Relaxed structures from a DFT study of N on O's site in Al2O3 (R-3c)

They can include metastable forms and reference structures, such as a clean host or a free molecule. Learned potentials proposed many of the starting structures, and made any amorphous part.

A periodic cell (Al76NO113, charge +2, net moment 1 μB), relaxed in HSE06:
190
Lattice="4.7596 10.9917 -4.3321 7.1393 -9.6178 -4.3321 -11.8989 -1.374 -4.3321" pbc="T T T"
Al 0.021 0.006 -11.087
Al 0.027 -2.76 -10.621
Al -2.383 1.373 -10.579
Al 2.39 1.376 -10.596
O -3.114 -5.364 -9.755
O 1.661 -2.85 -9.766
O -0.669 -1.266 -9.769
O 4.049 -1.257 -9.772
O 1.467 0.007 -9.755
O 6.228 0.004 -9.763
O 4.048 1.267 -9.77
O 1.65 2.856 -9.752
O -3.104 5.386 -9.752
O -0.937 -4.093 -9.742
O -3.142 -2.812 -9.692
O -3.327 -0.036 -9.675
O -0.738 1.243 -9.731
O -3.113 2.856 -9.744
O -0.928 4.104 -9.739
Al -2.254 -1.367 -9.01
Al -4.771 -5.511 -8.926
Al -0.005 -5.484 -8.911
Al 2.389 -1.37 -8.927
Al 7.141 -1.369 -8.905
Al 0.002 2.735 -8.898
Al -4.762 2.786 -8.911
Al 4.76 2.754 -8.919
Al -2.395 6.875 -8.905
Al -4.861 0.102 -8.469
Al -4.76 -8.253 -8.424
Al -2.387 -4.126 -8.437
Al 2.37 -4.116 -8.432
Al 0.013 0.01 -8.422
Al 4.757 0.004 -8.441
Al 9.523 0.002 -8.424
Al -2.374 4.126 -8.42
Al 2.378 4.11 -8.426
Al -4.754 8.261 -8.435
O -1.605 8.181 -7.651
O -3.829 -9.617 -7.586
O -6.41 -8.362 -7.573
O -1.639 -8.356 -7.594
O -4.029 -6.769 -7.582
O 0.728 -6.747 -7.585
O -6.215 -5.497 -7.575
O -1.466 -5.487 -7.589
O 3.3 -5.486 -7.585
O -4.032 -4.271 -7.599
O 0.705 -4.215 -7.595
O 5.487 -4.224 -7.587
O -6.464 -2.668 -7.613
O -1.777 -2.584 -7.564
O 3.097 -2.631 -7.6
O 7.871 -2.622 -7.572
O 0.894 -1.375 -7.588
O 5.683 -1.362 -7.583
O 10.439 -1.367 -7.573
O -1.739 -0.155 -7.587
O -6.494 -0.071 -7.629
O 3.1 -0.115 -7.604
O 7.869 -0.108 -7.572
O -4.052 1.489 -7.574
O 0.72 1.48 -7.582
O 5.487 1.48 -7.586
O 10.242 1.479 -7.558
O -1.461 2.744 -7.581
O 3.302 2.742 -7.596
O 8.065 2.738 -7.566
O -6.218 2.766 -7.592
O -4.028 4.023 -7.587
O 0.729 3.999 -7.58
O 5.487 4.006 -7.591
O -6.403 5.617 -7.591
O -1.641 5.624 -7.583
O 3.118 5.599 -7.588
O -3.815 6.892 -7.595
O -6.402 8.136 -7.6
O -4.016 9.737 -7.597
O 0.952 6.814 -7.547
O -4.325 -1.232 -7.02
Al -4.89 -2.99 -6.765
Al 9.525 -2.751 -6.754
Al 4.749 -2.744 -6.763
Al 2.378 1.368 -6.754
Al 7.128 1.371 -6.763
Al -2.365 9.632 -6.76
Al -7.153 -6.878 -6.742
Al -2.367 -6.878 -6.747
Al 2.378 -6.849 -6.732
Al -0.019 -2.743 -6.738
Al -7.16 1.42 -6.741
Al -2.387 1.389 -6.733
Al -4.749 5.513 -6.747
Al 0 5.464 -6.713
Al 4.765 5.493 -6.748
Al -7.257 -1.36 -6.383
Al -4.753 -5.582 -6.256
Al -0.005 -5.494 -6.268
Al 4.757 -5.496 -6.26
Al 2.359 -1.379 -6.278
Al 7.13 -1.373 -6.26
Al 0.005 2.748 -6.253
Al -9.531 2.757 -6.262
Al -4.758 2.784 -6.262
Al 4.743 2.759 -6.278
Al -2.373 6.864 -6.252
Al 7.142 6.869 -6.269
Al 2.39 -9.611 -6.239
Al -2.365 -1.366 -6.155
Al 2.391 6.859 -6.237
N -5.213 -1.146 -5.899
O 4.036 -9.73 -5.413
O 1.652 -8.132 -5.422
O 6.413 -8.131 -5.408
O -0.927 -6.866 -5.427
O 3.835 -6.866 -5.406
O -3.116 -5.612 -5.415
O 1.642 -5.607 -5.423
O 6.406 -5.611 -5.414
O -5.494 -4.006 -5.401
O -0.747 -3.999 -5.437
O 4.02 -4.013 -5.423
O -3.357 -2.76 -5.376
O -8.034 -2.728 -5.441
O 1.443 -2.75 -5.426
O 6.209 -2.749 -5.418
O -10.235 -1.482 -5.428
O -0.726 -1.486 -5.405
O 4.014 -1.497 -5.448
O -7.848 0.105 -5.437
O 1.647 0.112 -5.431
O 6.413 0.116 -5.376
O -3.041 0.158 -5.369
O -10.439 1.379 -5.416
O -5.68 1.431 -5.411
O -0.903 1.38 -5.419
O 3.828 1.374 -5.442
O -7.878 2.646 -5.421
O 1.654 2.639 -5.421
O -3.105 2.651 -5.418
O 6.404 2.658 -5.432
O -0.727 4.237 -5.414
O 4.03 4.239 -5.423
O -5.496 4.257 -5.421
O -3.302 5.502 -5.425
O 1.459 5.494 -5.4
O 6.215 5.508 -5.425
O -0.724 6.768 -5.422
O 4.036 6.765 -5.416
O 1.651 8.359 -5.421
O 6.426 8.362 -5.425
O 3.841 9.621 -5.415
Al 4.763 -8.239 -4.568
Al -2.357 -4.155 -4.562
Al 2.362 -4.126 -4.584
Al -9.512 0.007 -4.58
Al 0.014 0.007 -4.567
Al 4.72 -0.017 -4.644
Al -2.382 4.136 -4.575
Al 2.382 4.124 -4.574
Al 4.77 8.252 -4.586
Al -4.682 0.147 -4.527
Al 2.381 -6.872 -4.09
Al 4.725 -2.782 -4.127
Al 0 -2.749 -4.089
Al -7.134 1.389 -4.101
Al -2.328 1.404 -4.079
Al 2.364 1.393 -4.112
Al 0.004 5.5 -4.08
Al 4.756 5.507 -4.102
Al -4.665 -2.832 -3.966
O 3.103 -5.386 -3.252
O 0.915 -4.123 -3.259
O -1.658 -2.864 -3.255
O 3.094 -2.867 -3.263
O -4.028 -1.257 -3.28
O 0.719 -1.263 -3.254
O -6.184 -0.005 -3.307
O 3.265 -0.015 -3.294
O 0.73 1.267 -3.251
O 3.097 2.869 -3.255
O -1.445 0.007 -3.24
O -3.999 1.288 -3.228
O -1.64 2.878 -3.244
O 0.922 4.13 -3.242
O 3.113 5.39 -3.25
Al -2.36 -1.368 -2.401
Al 2.352 -1.394 -2.423
Al 0.007 2.754 -2.403
Al 0.004 0.009 -1.922

A periodic cell (Al76NO113, charge +1), relaxed in HSE06:
190
Lattice="4.7596 10.9917 -4.3321 7.1393 -9.6178 -4.3321 -11.8989 -1.374 -4.3321" pbc="T T T"
Al -0.014 0.002 -11.067
Al -0.012 -2.738 -10.59
Al -2.402 1.37 -10.567
Al 2.356 1.371 -10.58
O 1.649 -2.846 -9.75
O 4.03 -1.25 -9.76
O 6.214 0.014 -9.775
O 4.034 1.273 -9.78
O -3.115 5.376 -9.751
O -3.086 -5.402 -9.739
O -0.912 -4.131 -9.747
O -3.104 -2.869 -9.748
O -0.738 -1.262 -9.742
O -3.325 0.006 -9.707
O 1.45 0 -9.747
O -0.743 1.256 -9.738
O -3.161 2.815 -9.669
O 1.638 2.858 -9.735
O -0.947 4.104 -9.738
Al -4.749 -5.499 -8.901
Al 0.018 -5.491 -8.904
Al -2.384 -1.385 -8.893
Al 2.38 -1.364 -8.907
Al 7.137 -1.365 -8.912
Al -0.015 2.733 -8.893
Al 4.758 2.747 -8.913
Al -4.86 2.757 -8.916
Al -2.383 6.869 -8.912
Al -4.77 -8.246 -8.406
Al -2.371 -4.134 -8.423
Al 2.396 -4.11 -8.413
Al -4.797 -0.087 -8.442
Al -0.008 -0.007 -8.417
Al 4.755 -0.001 -8.437
Al 9.515 0 -8.419
Al -2.382 4.115 -8.421
Al 2.366 4.113 -8.414
Al -4.761 8.259 -8.435
O -3.847 -9.622 -7.578
O -6.43 -8.357 -7.558
O -1.71 -8.349 -7.565
O -4.041 -6.766 -7.568
O 0.76 -6.799 -7.634
O -6.218 -5.502 -7.576
O -1.442 -5.521 -7.589
O 3.313 -5.488 -7.574
O -4.023 -4.255 -7.581
O 0.738 -4.252 -7.58
O 5.501 -4.228 -7.575
O -6.411 -2.651 -7.584
O -1.637 -2.654 -7.578
O 3.114 -2.631 -7.584
O 7.873 -2.632 -7.579
O -3.832 -1.425 -7.585
O 0.925 -1.38 -7.584
O 5.683 -1.372 -7.595
O 10.44 -1.37 -7.576
O -6.463 -0.152 -7.636
O -1.654 -0.126 -7.567
O 3.105 -0.11 -7.593
O 7.864 -0.106 -7.582
O 0.716 1.481 -7.577
O 5.479 1.484 -7.597
O 10.231 1.485 -7.569
O -1.489 2.726 -7.559
O 3.294 2.742 -7.591
O 8.051 2.745 -7.573
O -6.251 2.815 -7.621
O 0.711 4.004 -7.577
O 5.482 4.006 -7.594
O -4.034 4.07 -7.589
O -6.412 5.632 -7.585
O -1.656 5.611 -7.581
O 3.103 5.604 -7.587
O -3.831 6.899 -7.589
O 0.923 6.864 -7.577
O -6.411 8.145 -7.583
O -1.645 8.141 -7.591
O -4.022 9.753 -7.604
N -4.219 1.333 -7.287
Al -7.114 1.386 -6.84
Al 4.754 5.495 -6.753
Al -2.373 9.627 -6.76
Al -7.151 -6.865 -6.737
Al -2.406 -6.855 -6.713
Al 2.394 -6.87 -6.744
Al -4.756 -2.775 -6.744
Al 0.014 -2.758 -6.737
Al 4.765 -2.745 -6.74
Al 9.52 -2.747 -6.735
Al -2.352 1.331 -6.653
Al 2.37 1.368 -6.744
Al 7.121 1.374 -6.748
Al -0.004 5.496 -6.734
Al -4.768 5.579 -6.746
Al 2.393 -9.61 -6.267
Al -4.774 -5.51 -6.253
Al -0.002 -5.495 -6.251
Al -7.128 -1.379 -6.273
Al -2.356 -1.412 -6.254
Al 2.377 -1.379 -6.262
Al 7.143 -1.383 -6.265
Al -9.492 2.743 -6.268
Al 4.738 2.746 -6.271
Al -4.624 2.962 -6.277
Al -2.368 6.882 -6.259
Al 2.375 6.875 -6.257
Al 7.133 6.877 -6.267
Al 4.771 -5.498 -6.241
Al -0.002 2.753 -6.248
O -5.191 1.245 -6.011
O 4.031 -9.721 -5.421
O 1.652 -8.135 -5.435
O 6.42 -8.126 -5.394
O -0.923 -6.876 -5.43
O 3.838 -6.879 -5.416
O -3.117 -5.615 -5.411
O 1.651 -5.619 -5.427
O 6.422 -5.611 -5.4
O -5.489 -4.02 -5.415
O -0.728 -4.019 -5.417
O 4.036 -4.016 -5.412
O -3.298 -2.768 -5.411
O 1.464 -2.759 -5.423
O 6.222 -2.754 -5.417
O -8.056 -2.74 -5.421
O -10.238 -1.478 -5.42
O -5.467 -1.491 -5.432
O -0.71 -1.502 -5.411
O 4.027 -1.496 -5.423
O 1.65 0.106 -5.417
O 6.397 0.094 -5.431
O -7.778 0.159 -5.414
O -10.413 1.377 -5.414
O -0.9 1.378 -5.389
O 3.822 1.368 -5.431
O -7.756 2.591 -5.423
O 1.649 2.635 -5.417
O 6.384 2.626 -5.419
O -3.056 2.677 -5.376
O -0.716 4.245 -5.406
O 4.018 4.24 -5.433
O -5.477 4.264 -5.406
O -3.299 5.511 -5.414
O 1.461 5.501 -5.413
O 6.198 5.515 -5.435
O -0.724 6.766 -5.417
O 4.023 6.771 -5.415
O 1.65 8.363 -5.414
O 6.413 8.365 -5.418
O 3.838 9.625 -5.407
O -3.003 0.057 -5.344
Al 4.76 -8.247 -4.559
Al -2.376 -4.132 -4.567
Al 2.381 -4.128 -4.579
Al -4.657 -0.062 -4.593
Al -9.528 -0.006 -4.583
Al 0.011 -0.013 -4.563
Al 4.732 -0.016 -4.591
Al 2.375 4.122 -4.584
Al 4.761 8.261 -4.573
Al -2.349 4.152 -4.546
Al 2.377 -6.876 -4.094
Al -4.754 -2.768 -4.094
Al 0.002 -2.751 -4.092
Al 4.762 -2.759 -4.092
Al -2.34 1.388 -4.051
Al 2.374 1.37 -4.099
Al 0.016 5.503 -4.087
Al 4.73 5.538 -4.11
Al -7.263 1.374 -3.998
O 0.921 -4.125 -3.259
O 3.108 -2.867 -3.252
O -6.194 0.043 -3.334
O -4.032 1.267 -3.295
O 3.116 2.862 -3.26
O 3.104 -5.395 -3.247
O -1.65 -2.862 -3.247
O -4.028 -1.27 -3.247
O 0.731 -1.266 -3.247
O -1.438 0.004 -3.221
O 3.29 -0.004 -3.249
O 0.737 1.264 -3.239
O -1.632 2.87 -3.22
O 0.935 4.123 -3.245
O 3.108 5.385 -3.24
Al -2.368 -1.376 -2.399
Al 2.382 -1.378 -2.415
Al 0.02 2.754 -2.393
Al 0.002 0.007 -1.919

A periodic cell (Al76NO113, net moment 1 μB), relaxed in HSE06:
190
Lattice="4.7596 10.9917 -4.3321 7.1393 -9.6178 -4.3321 -11.8989 -1.374 -4.3321" pbc="T T T"
Al 0 -0.001 -11.068
Al -0.002 -2.748 -10.589
Al -2.384 1.368 -10.581
Al 2.38 1.371 -10.59
O 1.65 -2.857 -9.752
O 4.035 -1.263 -9.759
O -3.113 -5.384 -9.748
O -0.928 -4.119 -9.746
O -3.117 -2.859 -9.74
O -0.732 -1.265 -9.743
O -3.309 -0.007 -9.733
O 1.455 -0.002 -9.749
O 6.216 -0.001 -9.743
O -0.733 1.257 -9.741
O 4.029 1.26 -9.746
O -3.113 2.857 -9.743
O 1.649 2.853 -9.745
O -0.926 4.111 -9.746
O -3.108 5.383 -9.747
Al -4.766 -5.499 -8.908
Al -0.004 -5.492 -8.904
Al -2.382 -1.379 -8.897
Al 2.38 -1.374 -8.911
Al 7.14 -1.375 -8.903
Al -4.764 2.745 -8.903
Al -0.003 2.741 -8.902
Al 4.759 2.746 -8.904
Al -2.369 6.877 -8.917
Al -4.763 -8.247 -8.422
Al -2.386 -4.125 -8.422
Al 2.375 -4.122 -8.426
Al -4.772 -0.004 -8.415
Al -0.008 -0.004 -8.42
Al 4.758 -0.001 -8.427
Al 9.518 0.001 -8.415
Al -2.382 4.123 -8.422
Al 2.378 4.114 -8.423
Al -4.758 8.247 -8.427
O -3.839 -9.62 -7.58
O -6.413 -8.36 -7.577
O -1.656 -8.355 -7.58
O -4.033 -6.765 -7.579
O 0.724 -6.754 -7.577
O -6.222 -5.506 -7.587
O -1.462 -5.496 -7.579
O 3.299 -5.495 -7.581
O -4.037 -4.249 -7.585
O 0.723 -4.231 -7.582
O 5.484 -4.234 -7.585
O -6.432 -2.651 -7.615
O -1.664 -2.637 -7.58
O 3.104 -2.637 -7.589
O 7.865 -2.637 -7.581
O 0.916 -1.376 -7.582
O 5.679 -1.376 -7.585
O 10.441 -1.373 -7.576
O -6.432 -0.102 -7.6
O -1.666 -0.119 -7.577
O 3.104 -0.115 -7.589
O 7.866 -0.113 -7.576
O -4.04 1.484 -7.575
O 0.722 1.482 -7.58
O 5.486 1.483 -7.58
O 10.247 1.484 -7.571
O -1.462 2.746 -7.577
O 3.3 2.744 -7.581
O 8.061 2.745 -7.572
O -6.22 2.753 -7.581
O -4.033 4.012 -7.58
O 0.726 4.006 -7.58
O 5.486 4.007 -7.579
O -6.411 5.61 -7.581
O -1.65 5.613 -7.581
O 3.11 5.601 -7.58
O -3.828 6.876 -7.585
O 0.933 6.863 -7.575
O -6.41 8.132 -7.581
O -1.629 8.156 -7.618
O -4.028 9.732 -7.585
O -3.875 -1.383 -7.541
Al -7.144 -6.874 -6.738
Al -2.38 -6.873 -6.737
Al 2.376 -6.865 -6.732
Al -4.801 -2.801 -6.737
Al -0.009 -2.748 -6.738
Al 4.754 -2.749 -6.746
Al 9.516 -2.748 -6.737
Al -7.145 1.384 -6.737
Al -2.388 1.372 -6.734
Al 2.376 1.37 -6.742
Al 7.135 1.371 -6.733
Al -4.759 5.501 -6.741
Al 0.001 5.494 -6.739
Al 4.76 5.493 -6.737
Al -2.374 9.623 -6.745
Al -4.758 -5.52 -6.259
Al -0.002 -5.499 -6.259
Al 4.756 -5.498 -6.257
Al -7.182 -1.352 -6.3
Al 2.37 -1.377 -6.264
Al 7.134 -1.378 -6.257
Al -9.525 2.75 -6.258
Al -0.005 2.747 -6.256
Al 4.756 2.746 -6.257
Al -4.763 2.756 -6.255
Al -2.379 6.867 -6.264
Al 2.381 6.869 -6.252
Al 7.139 6.867 -6.257
Al 2.388 -9.621 -6.237
Al -2.399 -1.382 -6.244
O 4.036 -9.727 -5.398
O 1.654 -8.132 -5.406
O 6.409 -8.132 -5.411
O -0.923 -6.874 -5.415
O 3.836 -6.869 -5.409
O -3.107 -5.619 -5.414
O 1.648 -5.61 -5.414
O 6.406 -5.61 -5.416
O -5.482 -4.044 -5.421
O -0.726 -4.015 -5.414
O 4.023 -4.013 -5.419
O -3.282 -2.773 -5.407
O 6.211 -2.755 -5.424
O -8.067 -2.747 -5.428
O 1.452 -2.749 -5.416
O -10.25 -1.486 -5.416
O -0.736 -1.489 -5.413
O 4.02 -1.491 -5.431
N -5.513 -1.449 -5.414
O -7.891 0.132 -5.425
O -3.112 0.116 -5.401
O 1.645 0.11 -5.42
O 6.406 0.109 -5.418
O -10.449 1.377 -5.415
O -5.691 1.403 -5.404
O -0.925 1.373 -5.413
O 3.829 1.37 -5.422
O -7.877 2.647 -5.415
O -3.111 2.638 -5.413
O 1.647 2.636 -5.416
O 6.407 2.634 -5.414
O -5.492 4.242 -5.415
O -0.731 4.235 -5.415
O 4.029 4.233 -5.415
O -3.304 5.497 -5.418
O 1.455 5.495 -5.414
O 6.215 5.495 -5.414
O -0.729 6.762 -5.421
O 4.031 6.757 -5.412
O 1.656 8.353 -5.405
O 6.409 8.354 -5.416
O 3.839 9.619 -5.41
Al 4.76 -8.242 -4.564
Al -2.367 -4.14 -4.569
Al 2.372 -4.125 -4.573
Al -9.526 0.004 -4.574
Al -0.003 -0.003 -4.573
Al 4.752 -0.011 -4.592
Al -2.383 4.124 -4.573
Al 2.378 4.122 -4.572
Al 4.76 8.244 -4.57
Al -4.761 0.045 -4.53
Al 2.378 -6.874 -4.086
Al 4.749 -2.76 -4.103
Al -4.699 -2.742 -4.091
Al -0.002 -2.75 -4.09
Al -7.148 1.381 -4.093
Al -2.374 1.376 -4.087
Al 2.373 1.378 -4.097
Al -0.002 5.495 -4.092
Al 4.757 5.498 -4.091
O 3.101 -2.866 -3.254
O 3.287 -0.002 -3.26
O 3.103 2.864 -3.253
O 3.105 -5.387 -3.247
O 0.919 -4.125 -3.248
O -1.646 -2.864 -3.24
O -4.012 -1.255 -3.214
O 0.725 -1.263 -3.25
O -6.219 0.02 -3.229
O -1.454 0.002 -3.243
O -4.026 1.271 -3.236
O 0.726 1.263 -3.249
O -1.652 2.861 -3.247
O 0.918 4.123 -3.249
O 3.105 5.386 -3.25
Al -2.369 -1.374 -2.393
Al 2.372 -1.382 -2.41
Al -0.002 2.749 -2.405
Al 0 0.003 -1.924

A periodic cell (Al76NO113, charge -1), relaxed in HSE06:
190
Lattice="4.7596 10.9917 -4.3321 7.1393 -9.6178 -4.3321 -11.8989 -1.374 -4.3321" pbc="T T T"
Al -0.004 0 -11.07
Al 0 -2.75 -10.592
Al -2.388 1.375 -10.581
Al 2.378 1.373 -10.591
O -0.92 -4.127 -9.751
O -3.105 -2.867 -9.751
O -0.726 -1.266 -9.751
O -3.294 -0.022 -9.781
O 4.028 1.26 -9.75
O -3.095 2.886 -9.779
O -0.913 4.129 -9.75
O -3.102 5.397 -9.757
O -3.109 -5.386 -9.748
O 1.651 -2.86 -9.747
O 4.031 -1.262 -9.747
O 1.458 -0.002 -9.748
O 6.216 -0.003 -9.749
O -0.728 1.261 -9.747
O 1.651 2.86 -9.749
Al -4.758 -5.496 -8.904
Al 0.011 -5.503 -8.916
Al -2.384 -1.371 -8.906
Al 2.38 -1.377 -8.904
Al 7.14 -1.373 -8.904
Al -4.742 2.698 -8.874
Al 4.762 2.744 -8.908
Al -0.002 2.753 -8.901
Al -2.379 6.87 -8.905
Al -4.759 -8.245 -8.425
Al -2.375 -4.125 -8.425
Al 2.383 -4.129 -8.428
Al -4.744 0.033 -8.378
Al 0.001 -0.003 -8.422
Al 4.76 -0.002 -8.426
Al 9.515 0.002 -8.423
Al -2.392 4.117 -8.421
Al 2.383 4.122 -8.425
Al -4.759 8.244 -8.424
O -3.837 -9.619 -7.581
O -6.405 -8.356 -7.588
O -1.652 -8.358 -7.58
O -4.027 -6.76 -7.583
O 0.727 -6.757 -7.576
O -6.214 -5.497 -7.584
O -1.456 -5.498 -7.581
O 3.305 -5.49 -7.568
O -4.028 -4.24 -7.582
O 0.732 -4.236 -7.583
O 5.493 -4.232 -7.578
O -6.412 -2.643 -7.579
O -1.644 -2.648 -7.583
O 3.109 -2.638 -7.58
O 7.866 -2.637 -7.582
O -3.827 -1.402 -7.586
O 0.927 -1.378 -7.582
O 5.679 -1.377 -7.583
O 10.438 -1.372 -7.583
O -6.44 -0.127 -7.583
O -1.632 -0.134 -7.579
O 3.108 -0.115 -7.583
O 7.862 -0.115 -7.587
N -4.044 1.509 -7.582
O 0.734 1.483 -7.585
O 5.483 1.479 -7.595
O 10.252 1.486 -7.588
O 3.3 2.744 -7.586
O 8.063 2.746 -7.587
O -6.272 2.775 -7.576
O -1.43 2.766 -7.581
O 0.741 4.015 -7.58
O 5.482 4.011 -7.596
O -4.027 4.071 -7.589
O -6.417 5.619 -7.582
O -1.647 5.612 -7.583
O 3.112 5.61 -7.584
O -3.836 6.881 -7.577
O 0.924 6.87 -7.582
O -6.411 8.135 -7.583
O -1.649 8.134 -7.583
O -4.033 9.729 -7.58
Al -2.416 1.377 -6.786
Al -7.137 -6.872 -6.738
Al -2.378 -6.871 -6.74
Al 2.383 -6.872 -6.741
Al 0.001 -2.751 -6.741
Al -4.757 -2.75 -6.742
Al 4.761 -2.749 -6.738
Al 9.517 -2.748 -6.74
Al -7.128 1.382 -6.743
Al 2.377 1.372 -6.739
Al 7.133 1.376 -6.721
Al -4.761 5.494 -6.738
Al 0.001 5.494 -6.741
Al 4.765 5.491 -6.736
Al -2.38 9.617 -6.74
Al 2.38 -9.619 -6.264
Al -4.758 -5.496 -6.258
Al 0.003 -5.499 -6.263
Al 4.762 -5.499 -6.256
Al -7.143 -1.37 -6.262
Al -2.38 -1.369 -6.259
Al 2.381 -1.377 -6.257
Al 7.14 -1.37 -6.255
Al -9.517 2.747 -6.261
Al -4.725 2.708 -6.29
Al -0.009 2.743 -6.258
Al 4.754 2.747 -6.265
Al -2.379 6.868 -6.259
Al 2.382 6.87 -6.259
Al 7.14 6.857 -6.248
O 6.386 2.629 -5.46
O 4.032 -9.731 -5.416
O 1.652 -8.134 -5.418
O 6.413 -8.134 -5.414
O -0.923 -6.873 -5.418
O 3.838 -6.871 -5.414
O -3.105 -5.607 -5.417
O 1.652 -5.608 -5.416
O 6.413 -5.607 -5.413
O -5.485 -4.009 -5.416
O -0.725 -4.014 -5.415
O 4.034 -4.01 -5.413
O -3.299 -2.752 -5.413
O 1.46 -2.752 -5.415
O -8.062 -2.746 -5.415
O 6.219 -2.749 -5.416
O -10.251 -1.489 -5.414
O -5.487 -1.486 -5.418
O -0.724 -1.494 -5.414
O 4.032 -1.486 -5.416
O -7.879 0.107 -5.414
O -3.094 0.093 -5.384
O 1.649 0.107 -5.417
O 6.411 0.105 -5.414
O -10.443 1.373 -5.415
O -5.711 1.375 -5.385
O -0.917 1.37 -5.418
O 3.829 1.37 -5.42
O -7.881 2.636 -5.407
O 1.647 2.634 -5.416
O -3.09 2.653 -5.372
O -5.477 4.227 -5.416
O -0.723 4.239 -5.412
O 4.018 4.235 -5.43
O -3.296 5.507 -5.403
O 1.458 5.498 -5.416
O 6.217 5.484 -5.416
O -0.727 6.761 -5.416
O 4.031 6.76 -5.417
O 1.652 8.354 -5.416
O 6.412 8.353 -5.415
O 3.837 9.616 -5.417
Al 4.76 -8.245 -4.569
Al -2.377 -4.122 -4.574
Al 2.382 -4.125 -4.569
Al -9.52 -0.002 -4.574
Al -4.757 0.007 -4.584
Al -0.005 0 -4.577
Al 4.768 0.005 -4.573
Al -2.376 4.125 -4.567
Al 2.38 4.12 -4.575
Al 4.759 8.244 -4.572
Al 2.38 -6.873 -4.091
Al -4.757 -2.745 -4.094
Al 0.002 -2.75 -4.093
Al 4.759 -2.748 -4.091
Al -7.138 1.371 -4.094
Al -2.378 1.38 -4.111
Al 2.381 1.371 -4.092
Al 0.002 5.496 -4.094
Al 4.762 5.497 -4.094
O 3.109 -5.382 -3.256
O 3.108 -2.862 -3.251
O 3.292 -0.009 -3.252
O 3.098 5.389 -3.256
O 0.922 -4.123 -3.248
O -1.65 -2.859 -3.25
O -4.033 -1.266 -3.244
O 0.728 -1.266 -3.249
O -6.219 -0.005 -3.244
O -1.452 0.002 -3.245
O -4.03 1.26 -3.245
O 0.731 1.26 -3.248
O -1.643 2.861 -3.237
O 3.104 2.859 -3.25
O 0.921 4.121 -3.249
Al -2.38 -1.371 -2.409
Al 2.379 -1.38 -2.407
Al 0.001 2.746 -2.406
Al -0.001 -0.001 -1.929
